Calculations on sphalerite-type AlN with Sc occupying 16.7% of the cation sublattice (unstressed, disorder represented by a single Al₄₀Sc₈N₄₈ quasirandom cell) with DFT (PBEsol) (remark: not checked against measurements) yield an energy above the wurtzite phase of 44.5 meV per formula unit.

Calculations on the reaction Al(CH3)3* → Al(CH3)2* + CH3* on Al-terminated θ-CuAl2(001) precovered with 2.2 dmap per nm² (1.83 nm² cell, dmap: 1-dimethylamino-2-propoxide) with harmonic transition-state theory on rev-vdW-DF2 (remark: this method missed its lab check on clean surfaces' barriers; the surface itself rearranges; the layer rearranges into a higher form than its reference, and a lower one may exist; getting through the layer probably has a higher barrier; may be too fast, as any rise to the separated fragments isn't counted) yield a log10(k_1/s⁻¹), forward step, T = 200 °C of 1.9, a log10(k_1/s⁻¹), forward step, T = 300 °C of 3.7, a log10(k_1/s⁻¹), forward step, T = 400 °C of 5.0 and a log10(reaction probability per collision from the gas) at 300 °C, site blocking by the layer ignored of -5.2.

With r2SCAN meta-GGA, we obtain for an O vacancy with 2 added H near the a-SiO₂/a-InGaZnO₄ interface (model 2) (d_int = 3.2 Å (in a-InGaZnO₄, from interface #1)) (remark: one site in one model; a nearby site is lower; a lower state of another sort isn't counted; a lower structure may be missing; the passivant doesn't stay bonded at the defect; the defect moves or rebonds away from this site; an unsure charge correction; its depth differs with its charge; not checked against measurements) an energy released on binding 2 free H atoms, for E_F = E_VBM of amorphous InGaZnO₄ of 9.99 eV and an E_b relative to 2 free H atoms (positive if bound), E_F at midgap of a-InGaZnO₄ of 8.48 eV.

Calculations on the Mg_B defect in boron nitride in F4̄3m (charge state +1, 2 unpaired electrons, free-carrier scattering neglected, defect concentration 1 × 10²⁰ cm⁻³) with HSE06 (partly with r²SCAN force constants) + T-matrix and Boltzmann transport (remark: the same calculation in r2SCAN missed its lab check on dopants that give free carriers; the defect's scattering is probably a little low; leaves out scattering by the defect's spin or reorientation; rough, as its spin state depends on the k-points) yield a defect contribution to the mean phonon scattering rate at 3 THz of 0.46 ns⁻¹, a defect contribution to the mean phonon scattering rate at 4 THz of 1.8 ns⁻¹, a defect contribution to the mean phonon scattering rate at 6 THz of 19 ns⁻¹, a defect contribution to the mean phonon scattering rate at 8 THz of 370 ns⁻¹, a defect contribution to the mean phonon scattering rate at 12 THz of 110 ns⁻¹ and a defect contribution to the mean phonon scattering rate at 16 THz of 120 ns⁻¹.

Calculations on a single Re atom on freestanding graphene containing a 21.8° tilt grain boundary composed of 5-7 rings with RPBE on r²SCAN+rVV10 geometries (remark: the same calculation in r2SCAN+rVV10 missed its lab check; a second code binds it more weakly) yield a depth of the deepest binding site below the free-atom energy (positive if bound) of -0.11 eV and an energy at the penetration transition state, referenced to the free atom of 2.56 eV.

Calculations on vacancy-compensated HfO₂:Al (space group Pca21, 12.5 at.% Al on a cation basis, 3.12% of O sites empty, dopants filling neighboring cation planes ⊥ c in turn) (relaxed lattice, Hf₂₈Al₄O₆₂ simulation cell) with HSE06 on r²SCAN+rVV10 geometries (remark: not checked against measurements) yield a theoretical band gap (counting any defect levels) of 5.6 eV.

With r²SCAN+rVV10 with PBEsol's Born charges and ε∞, we obtain for rutile TiO2 with 2 Al for Ti and 1 O vacancy in 8 formula units (lowest arrangement found, (110) film at +2% biaxial strain, space group Cm, the ideal rutile cell's axes a ≤ b, single domain at 0 K and fixed strain) (remark: this method missed its lab check; the cell is polar, so this may be a frozen ferroelectric's response; undoped rutile TiO2 comes out much too soft) a smallest principal component of the static permittivity tensor of 37.3, a middle principal value of the diagonalised static permittivity tensor of 46.5 and a largest eigenvalue of the static dielectric tensor of 81.8.

With ωB97M(2)//PBE0-D3(BJ), we obtain for the gas-phase reaction Mg(acac)2(CO) → Mg(acac)2 + CO (acac: acetylacetonato) (remark: not checked against measurements; a ligand is only loosely held) an enthalpy of bond dissociation at 298 K of 8.5 kJ/mol.

Calculations on a surface Ru atom (bonded to 9 Ru, and to S of the adsorbate; level with the adsorbate-free surface's top heavy atom; one of 2 alike) beside the adsorbed product of the step EtSH → SEt* + H* (EtSH dissociates at a bond to H) on bare Ru(0001) (coverage 0.99 per nm²) with r²SCAN+rVV10 (remark: the product may have lower forms) yield a Ru-Ru bond length (min) of 2.59 angstrom, a length of the longest ruthenium–ruthenium bond of 2.82 angstrom and a bond length between surface Ru and adsorbate S of 2.28 angstrom.

With rev-vdW-DF2, we obtain for Si2H6 adsorbed on Mo(110) precovered with 10.7 O per nm² (1.12 nm² cell) (remark: this method missed its lab check on clean surfaces; the layer rearranges into a higher form than its reference, and a lower one may exist; an adsorbate has partly split; an adsorbed state may be short-lived; it may split as it lands; the layer has a lower arrangement that the search missed) a binding energy to the surface (negative if bound) of -1.10 eV.

Calculations on an In atom (bonded to 6 O; 3.54 Å from the defect) at an O vacancy holding one H (charge -1; as H on metal; the missing O was bonded to 3 In and 1 Ga; nearest metals In at 2.0 Å, Ga at 2.1 Å, In at 2.2 Å, In at 2.4 Å and Ga at 3.2 Å) in amorphous oxide of In and Ga in the atomic ratio 1:1 with r2SCAN meta-GGA (remark: not checked against measurements; a learned potential made the glass; it may ionize in a larger cell; metals trap two of the electrons, and in HSE06 such forms are almost never as stable as charge +1; without the cell's charged background, about 0.2 eV higher per unit of positive charge; with the core hole its sign may differ) yield an initial-state In 1s core-level shift (CLS) from the mean In binding energy in the defect-free film of 0.03 eV and an initial-state contribution to the In 1s binding energy shift, referenced to the same atom with no defect present of 0.09 eV.

Calculations on Fe_Ir at the (110) APB in IrAl in Pm3̄m (displacement vector 1/2[11̄1], after lateral displacement from the ideal structure) with PBEsol on r²SCAN geometries (remark: not checked against measurements; the reference site may not be converged; the guest's magnetic state differs between sites) yield a segregation energy at the site closest to the fault plane (negative = bound) of 0.709 eV and a minimum segregation energy among sites near the fault, negative if attractive of 0.247 eV.

With ωB97M-V/SMD//B3LYP-D4, we obtain for the aqueous cleavage of the Si-Si bond of SiH2(OH)-SiH2CH3 (a cluster model of carbon-doped silicon) by F⁻ (3 further explicit waters, etchant at 1 mol/L, associative path) (remark: this method missed its lab check) a gas-phase electronic term ΔE‡_gas of the Gibbs energy of activation at 25 °C of -60.7 kJ/mol, a continuum solvation contribution to the Gibbs energy of activation at 25 °C of 75.4 kJ/mol, a zero-point vibrational energy (ZPVE) contribution to the Gibbs energy of activation at 25 °C of 8.7 kJ/mol, a thermal enthalpy contribution to the Gibbs free energy of activation at 25 °C of -3.8 kJ/mol and a contribution of the entropy of activation to ΔG‡ at 25 °C (−TΔS‡) of 61.4 kJ/mol.

With r²SCAN+rVV10, we obtain for OsCp2 adsorbed on hydroxylated α-Al2O3(0001), with 15.3 bridging OH per nm² (molecularly adsorbed at 0.73 per nm²) a shortest nonbonded Os···H distance between adsorbate Os and surface H of 3.01 angstrom and a largest Δr(Os–C) upon adsorption of 0.017 angstrom.

Calculations on the Kr + Xe system (two neutral atoms in free space) (lowest state found, impact parameter b = 0, vs. E_cm) with scalar-relativistic MP2 (remark: the same calculation in r2SCAN missed its lab check on noble gases' repulsion below 80 eV) yield a r_min at 1 eV of 2.823 angstrom, a r_min at 3 eV of 2.479 angstrom, a r_min at 10 eV of 2.070 angstrom, a r_min at 30 eV of 1.669 angstrom, a r_min at 100 eV of 1.273 angstrom and a r_min at 300 eV of 0.962 angstrom.

Calculations on gaseous GeMeF (name: fluoro(methyl)germanium) with ωB97M-V without VV10//ωB97X-D3(BJ) yield a permanent dipole moment of 2.23 D.

Calculations on one HCl molecule in amorphous SiO2 with one OH group to six Si (modelled as Si36O75H6) (at one cell's bottleneck, in a ring of 10 Si and 10 O atoms, centred 0.68 Å from the nearest atom of the undisturbed glass, closest contact H to O 1.56 Å) with transition-state theory on r²SCAN+rVV10 (remark: not checked against measurements; the glass is a bond-switching model; the top is approximate, as no saddle converged; uncertain by an order of magnitude or more; a real film may be far more permeable) yield a cell-specific log10 permeability (mol/(m s Pa), dilute gas, T = 200 °C) of -33.7 and a cell-specific log10 permeability (mol/(m s Pa), dilute gas, T = 400 °C) of -28.4.

With r²SCAN+rVV10, we obtain for an F atom (bonded to 3 Rh of the surface) of adsorbed atomic F on uncovered (111) face of rhodium (at a coverage of 1.01/nm²) a shortest adsorbate–surface F–Rh distance of 2.21 angstrom, a length of the longest bond from fluorine to surface rhodium of 2.22 angstrom and a z coordinate relative to the highest non-hydrogen atom of the slab without adsorbate of 1.6 angstrom.

With r²SCAN+rVV10, we obtain for the band of the bend of OH bonded to three Zn (mixed with the wag of OH2 bonded to Zn; the lower in wavenumber of 2 such; 4 modes per cell) on hydroxylated wurtzite ZnO(10-10), with 3.0 terminal OH, 3.0 bridging OH and 3.0 H2O per nm² (1.3 nm² cell) (remark: such values missed their lab check in r2SCAN+rVV10) a harmonic vibrational frequency of the band's lowest mode of 1012 cm-1 and an upper end of the band's harmonic frequency range of 1028 cm-1.

With rev-vdW-DF2 on r²SCAN+rVV10 geometries, we obtain for one Se atom on free-standing monolayer h-BN with a divacancy (remark: r2SCAN+rVV10 missed the one such barrier measured; bonds of the sheet break open; partly strain, at r2SCAN+rVV10's lattice constant) an E_TS for permeation (relative to the free atom) of -5.23 eV and an energy relative to an adatom on the pristine sheet (at the transition state for passing through) of -4.56 eV.

Calculations on an isolated pair of neutral Ne and Os atoms (lowest electronic state found, relative to the separate atoms) with scalar-relativistic r²SCAN (remark: not checked against measurements) yield an interaction energy at a separation of 0.6 Å of 605.3 eV, an interaction energy at a separation of 0.7 Å of 343.2 eV and an interaction energy at a separation of 0.8 Å of 205.5 eV.

With rev-vdW-DF2, we obtain for the elementary step TiCl₂* + H* → TiCl* + HCl* on C49-phase TiSi₂(021) with Si termination (axis order a < c < b) (remark: this method puts whole depositions too far uphill) a surface reaction energy ΔE, each adsorbate in its own cell of 1.34 eV.

Calculations on an In atom (with a share of the trapped electrons; neighbours O at 2.11, 2.22, 2.22, 2.37 and 2.39 Å; nearest metal Ga at 2.77 Å; 1.86 Å from the defect) at an O vacancy holding one H (charge -1; as H on metal; the missing O was bonded to 1 In and 2 Ga; nearest metals Ga at 1.4 Å, In at 1.9 Å, Ga at 2.1 Å, In at 3.4 Å and Ga at 3.5 Å) in amorphous indium gallium zinc oxide with an atomic ratio of In:Ga:Zn = 1:4:1 with r2SCAN meta-GGA (remark: such values missed their lab check, which had only other elements; a learned potential made the glass; metals trap two of the electrons, and in HSE06 such forms are almost never as stable as charge +1) yield a C_Q (e²qQ/h) of ¹¹⁵In of -263 MHz and a quadrupolar asymmetry parameter η_Q of 0.75.

Calculations on reacted PH3 (split into HP (on W) and 2 × H (on W)) on bare W(110) (coverage 0.88 per nm²) with r²SCAN on r²SCAN+rVV10 geometries (remark: other products may be lower) yield a WF after adsorption of 4.64 eV.

Calculations on a Ga atom (neighbours O at 1.87, 1.97, 2.03 and 2.10 Å; H at 1.55 Å; nearest metal Ga at 2.78 Å; 1.55 Å from the defect) at interstitial H (charge -1; as H on metal; nearest metals Ga at 1.5 Å, Ga at 2.2 Å, Ga at 2.8 Å, Ga at 3.1 Å and Ga at 3.7 Å) in amorphous oxide of In and Ga in the atomic ratio 1:2 with r2SCAN meta-GGA (remark: not checked against measurements; a learned potential made the glass; usually not the lowest form at this charge; includes a lasting rearrangement of the glass; without the cell's charged background, about 0.2 eV higher per unit of positive charge; with the core hole its sign may differ) yield an initial-state Ga 1s core-level shift (CLS) from the mean Ga binding energy in the defect-free film of -0.35 eV and an initial-state contribution to the Ga 1s binding energy shift, referenced to the same atom with no defect present of -0.35 eV.

Calculations on the Mg_Zn defect in zinc(II) selenide (neutral charge state) with HSE06 (partly with r²SCAN force constants) + T-matrix and Boltzmann transport (remark: the same calculation in r2SCAN missed its lab check) yield a κ_lat(300 K) at a defect concentration of 1×10¹⁷ cm⁻³ of 17.5 W/m·K, a phonon thermal conductivity at 300 K and a defect density of 1 × 10¹⁸ cm⁻³ of 17.5 W/m·K, a k_L (300 K, defect conc. 1e19 cm⁻³) of 17.4 W/m·K, a lattice thermal conductivity κ_L (300 K, 1e20 defects/cm³) of 16.1 W/m·K and a lattice thermal conductivity (LTC) with 1 × 10^21 defects/cm^3 at T = 300 K of 11.1 W/m·K.

Calculations on a C atom (in C4H10AlO; bonded to 3 H and C; C-C 1.51 Å) of reacted AlMe2(OiPr) (split into C4H10AlO (on Ir and O) and CH3 (on O)) on Ir(111), with a quarter layer of O in fcc hollows (2×2) (coverage 0.98 per nm²) with r²SCAN ΔSCF on r²SCAN+rVV10 geometries (remark: its lab check passed, but had no case like this; other products may be lower) yield a C 1s core-level binding energy relative to E_F (calibrated against one experimental peak) of 283.92 eV.

Calculations on the Hᵢ defect in sinoite (disilicon dinitride oxide) (total magnetic moment 0 μB for q = +1 and 1 μB for q = 0) with HISS (remark: a lower electronic state was found; one charge is never the lowest (negative U); one vibration describes it poorly; from an extrapolated curve; such values missed their lab check) yield a Huang–Rhys factor in charge state 0, starting from the geometry of charge state +1 of 52.

Calculations on the gas-phase fragmentation of the rearranged ZrH₂Cl₂⁺ cation to Cl⁺ and neutral ZrH₂Cl with ωB97M-V//ωB97X-D3(BJ) (remark: not checked against measurements; a structure keeps a stray imaginary mode) yield a ΔE of dissociation at 0 K of 9.76 eV.

Calculations on interstitial Cu in HfZrO4 in P21 (an ordered alloy) with r2SCAN meta-GGA (remark: this charge state isn't settled) yield a Bader charge of the Cu atom in charge state -2 of -0.13 e and a Bader charge of the Cu atom in charge state -3 of -0.34 e.

With ωB97M-V/C-PCM//B3LYP-D4 with no outer waters, we obtain for the aqueous half-reaction [SbOF2(OH)3]²⁻ + 2 H⁺ + 2 e⁻ ⇌ [SbF2(OH)3]²⁻ + H2O (remark: the same calculation in ωB97M-V/SMD missed its lab check) a standard electrode potential vs SHE of 0.49 V.

With r²SCAN-D4//ωB97X-D3(BJ) (ωB97X-V for some structures), we obtain for the gas-phase reaction MoOCl4 + B(OH)(OSiH3)2 → Mo(OB(OSiH3)2)(OH)Cl4 (second reactant: a molecular model of boron's hydroxyl; surface modeled: silica) (remark: not checked against measurements) a 298 K activation enthalpy for the singlet channel measured from the separated-reactant asymptote of 93.0 kJ/mol.